Q: What does DD-RSH-CAM give for a cobalt interstitial (Co_i) in cubic ordered Ga0.75Al0.25P (P-43m) (alloy with an ordered atomic arrangement) (remark: this charge state isn't settled)?
A: The distance from the Co atom to its nearest neighbour, P (charge +2) is 2.40 Å, the distance from the Co atom to its nearest neighbour, Ga (charge +1) is 2.50 Å and the distance from the Co atom to its nearest neighbour, P (charge 0) is 2.41 Å.